Computed values

Compound	Space group	Method	Result
AgInGa$_{2}$	P2$_{1}$/m	DFT-r2SCAN	Ga 4s electron count per atom (filled states) 1.3; occupied Ga 4s band center relative to the Fermi level -5.80 eV; Ga 4p electron count per atom (filled states) 2.0; occupied Ga 4p band center relative to the Fermi level -3.60 eV
Pb$_{5}$Bi$_{2}$Se$_{2}$S$_{6}$	P$\bar{3}$m1	r2SCAN+rVV10	Se 4p electron count per atom (filled states) 4.5; centroid of the occupied Se 4p PDOS (E$_{VBM}$ = 0) -2.52 eV; S 3p electron count per atom (filled states) 4.7; centroid of the occupied S 3p PDOS (E$_{VBM}$ = 0) -2.71 eV
FrYSiS$_{4}$	P2$_{1}$2$_{1}$2$_{1}$	r2SCAN+rVV10	Y 4d electron count per atom (filled states) 1.7; Si 3p electron count per atom (filled states) 2.2; S 3p electron count per atom (filled states) 4.8; centroid of the occupied S 3p PDOS (E$_{VBM}$ = 0) -1.78 eV
SrZn$_{4}$	Cmcm	DFT-r2SCAN	Zn 3d electron count per atom (filled states) 10; occupied Zn 3d band center relative to the Fermi level -7.36 eV